VZrCrRu (space group P4mm) by DFT-r2SCAN (remark: doubtful) -> lowest optical phonon at the zone centre (negative if imaginary) 129.6 cm⁻¹